First-principles data

Within DFT-HSE06, a two-dimensional (2D) nanosheet of rhombohedral SiSb₂Te₄ in R3̄m, #166 (2 ML) is found to have an electron band mass of 0.08 m₀.
The (11-20) surface of TbPtP in P-6m2 (10.2 Å film) was studied in DFT-PBEsol, where its mean nearest-neighbour distance equals 2.540 Å, its slab thickness between the outermost nuclei equals 8.475 Å and its smallest interatomic separation equals 2.334 Å.
Within DFT-r2SCAN, Bi_Cu in 3R-CuLaO₂ (sublattice concentration 1/8) is found to have a lattice parameter a of 3.849 Å, a unit-cell parameter c of 17.30 Å, a mean dopant–neighbour distance over the 2 closest atoms of 2.257 Å and a lattice volume change on a per-atom basis of 2.254 %.
Within r2SCAN+rVV10, hexagonal Ga₂NiZr₆ in P6̄2m, #189 is found to have a density of electronic states g(E) within roughly 0.4 eV on either side of the Fermi level of 0.999 states/eV per atom.
tetragonal ordered LiTiPtAl₀.₂₅Ga₀.₇₅ in I4mm, #107 was studied in DFT-HSE06 (remark: doubtful: it includes the strain energy of another functional's geometry), where its LiTiPtGa–LiTiPtAl mixing energy (P4/nmm endmembers as reference) equals 0.819 meV/atom.
Within rVV10, a two-dimensional (2D) nanosheet of monoclinic V₂PtTe₆ in C2/m, #12 (layer count 1) is found to have a ΔH_f of -0.14 eV/atom.
orthorhombic Al₆Ag₂As₃PTe₄ in Fmm2, #42 was studied in DFT-PBEsol, where its V/N equals 25.8 Å³ per atom.
Rubidium incorporated on the potassium sublattice in K2HfTaO6 in Fm-3m, No. 225 (1 in every 8 substituted) was studied in DFT-PBEsol, where its energy of substitution equals 0.29 eV.
Within DFT-r2SCAN, triclinic PdSi₃P₂ in P1, #1 is found to have a lattice parameter a of 4.847 Å, a lattice parameter b of 5.541 Å and a unit-cell parameter c of 8.094 Å.
Within DFT (LDA), a (1 1 0) slab of tetragonal Cu₃Ni in P4/mmm, #123 (8.8 Å thin film) is found to have a density of electronic states g(E) within roughly 0.2 eV on either side of the Fermi level of 0.704 states/eV per atom.
Within DFT-r2SCAN, trigonal MnLiTlRbH₆ in P3m1, #156 is found to have a Hill-averaged shear modulus G_H of 6.14 GPa, a polycrystalline Young's modulus (Hill) of 16.74 GPa, a largest on-site spin moment of 1.717 μ_B, a Tl₂LiMnH₆–Rb₂LiMnH₆ mixing energy (P3̄m1 endmembers as reference) of -2.375 meV/atom, a ν (Hill average) of 0.363 and a longitudinal acoustic velocity (polycrystalline average) of 2.574 km s⁻¹.
monoclinic Sc₆As₅Se in C2/m, #12 was studied in SOGGA, where its density of electronic states g(E) within roughly 0.4 eV on either side of the Fermi level equals 0.204 states/eV per atom.
Pb substituting for Sc in CsScS2 in R-3m (1 in 7) was studied in DFT-HSE06, where its calculated widest band gap in the vicinity of the Fermi level equals 1.629 eV, its calculated energy separation between the highest filled and lowest empty states equals 0.508 eV, its net magnetic moment of the simulation cell (spin only) equals 1 μ_B and its largest on-site spin moment equals 0.167 μ_B.
orthorhombic BrI in Cmcm, #63 was studied in mTASK, where its electron band mass equals 0.84 m₀.
Within DFT-PBEsol, Na_Ca in orthorhombic Al₂Ca₂O₅ in Ima2, #46 (sublattice concentration 1/8) is found to have an energy of substitution of 4.42 eV.
Within DFT-r2SCAN, a (112̄0) slab of rhombohedral ordered MgSe₀.₂₅Te₀.₇₅ in R3m, #160 (11.2 Å thin film) is found to have an ionization potential (IP) of 6.06 eV.
tetragonal ZrScGe in P4/nmm, #129 was studied in GAM, where its density of electronic states g(E) within roughly 0.2 eV on either side of the Fermi level equals 0.865 states/eV per atom.
Within HISS, the (100) surface of Sr2NiO3Cl in P4/nmm (9.5 Å film) is found to have a workfunction of 5.33 eV.
Nbᵢ× in orthorhombic NbInO₄ in Pnc2, #30 (24-atom supercell, referenced to the pure elements) was studied in PET-OMat-S+D3(BJ) (machine-learned potential), where its energy of formation equals 1.87 eV.
S_Se (3-fold site) in rhombohedral CuPt₄Se₈ in R3̄m, #166 (sublattice concentration 1/16) was studied in vdW-DF3-opt1, where its density of electronic states g(E) within roughly 0.4 eV on either side of the Fermi level equals 0.269 states/eV per atom.
Mo_Ti (site 2 of 2) in triclinic Ti₃Zr₄N₇ in P1̄, #2 (sublattice concentration 1/6) was studied in BEEF-vdW, where its density of electronic states g(E) within roughly 0.4 eV on either side of the Fermi level equals 0.385 states/eV per atom.
Agᵢ× in tetragonal AgNaC₂ in P4/mmm, #123 (32-atom supercell, referenced to the pure elements) was studied in DFT (LDA) (remark: doubtful: it includes the strain energy of another functional's geometry), where its energy of formation equals 1.02 eV.
Within DFT-HSE06, a film, in (112̄0) orientation, of AlZnPS (ca. 13 Å thick, in the ordered crystal's own setting, outermost P sites occupied by N) is found to have an ionization potential (IP) of 5.93 eV.
tetragonal PtBaN in P4₂/mmc, #131 was studied in HSEsol, where its density of electronic states g(E) within roughly 0.4 eV on either side of the Fermi level equals 0.229 states/eV per atom.